DFT results

Stillinger-Weber (force field) predicts that Cd2Hg2ZnS5 (Imm2) has an average volume per atom of 23.8 Å^3/atom.
DFT-HSE06 predicts that Er3Sb2Te (P-3m1) has an average volume per atom of 28.9 Å^3/atom.